Simulation summary

1. trigonal Ba3S2Se (P-3m1, no. 164): DFT-r2SCAN ρ 4.485 g/cm³, mean nearest-neighbor separation 3.236 Å, a 4.592 Å, unit cell dimension c 11.26 Å, average distance from the Ba site to its 6 nearest neighbors 3.248 Å
2. orthorhombic TaVGa2 (Amm2, no. 38), +1.6% biaxial (001) strain at constant perpendicular cell length: DFT-PBEsol frequency of the lowest Γ-point optical mode (negative values denote imaginary frequencies) 67.27 cm⁻¹
3. half-Heusler MgCuSb (F-43m), on the lattice of MgRhSb: DFT-r2SCAN (remark: without LO-TO splitting) highest phonon wavenumber at q = 0 (without LO–TO splitting) 211 cm⁻¹
4. CaSn2 (P-3m1): DFT-HSE06 atomic volume 30.5 Å3/atom
5. trigonal In2GaSb3 (P3m1, no. 156): PET-OMat-S (machine-learned potential) (remark: without LO-TO splitting) highest phonon wavenumber at q = 0 (without LO–TO splitting) 191 cm⁻¹
6. hexagonal BaAuSn (P63/mmc, no. 194), +1.5% biaxial (11-20) strain at constant perpendicular cell length: DFT-r2SCAN mean nearest-neighbor separation 3.067 Å, minimum first-shell coordination distance d_min of Ba 3.722 Å, d_max from Ba to its first coordination shell 3.767 Å
7. cubic ordered Mg1.75Zn0.25Sn (P-43m, no. 215): DFT-PBEsol (remark: without LO-TO splitting) highest phonon wavenumber at q = 0 (without LO–TO splitting) 276 cm⁻¹
8. LiSrP (P63/mmc), on the lattice of LiSrAs: DFT-PBEsol optical transition energy (median) 3.336 eV
9. triclinic TiAgF6 (P-1, no. 2), (001) biaxial strain, ε = +1%: DFT-HSE06 total magnetic moment per atom 0.12 μB/atom
10. Sr2RuAlO6 (Fm-3m): DFT-HSE06 (remark: not the ground state) enthalpy of formation -2.41 eV per atom
11. trigonal InBiCl6 (P312, no. 149): rVV10 electron band mass 0.73 m_0
12. tetragonal Cs5AgCl4 (I4/mmm, no. 139), ε_[001] = +0.8%, uniaxial: r2SCAN+SOC atomic volume 45.1 Å3/atom
13. monoclinic Cu2CdGeSSe3 (Cm, no. 8), at 1 GPa: DFT-PBEsol atomic volume 21.5 Å3/atom
14. trigonal GeSi2 (P-3m1, no. 164), (0001) biaxial strain, ε = -0.5%: PBEsol on HSE06 bands with spin–orbit coupling (remark: doubtful) orientation-averaged electron mobility at 300 K 1298 cm²/(V s), average in-plane electron mobility at 300 K (strain plane) 1282 cm²/(V s), μ_e,⊥(300 K) along the strain-plane normal 1330 cm²/(V s), directionally averaged hole mobility at 300 K 1929 cm²/(V s), average hole mobility in the strained plane at 300 K 2519 cm²/(V s), hole mobility perpendicular to the strained plane at 300 K 747.9 cm²/(V s)
15. rhombohedral TiMoC2 (R3m, no. 160): DFT (LDA) theoretical band gap E_g 0.00 eV
16. monoclinic LaBiInS4Cl (Cm, no. 8): r2SCAN+D3(BJ)-ATM (remark: doubtful: it includes the strain energy of another functional's geometry) mixing energy relative to Bi2InS4Cl and La2InS4Cl in the C2/m structure -14.31 meV per atom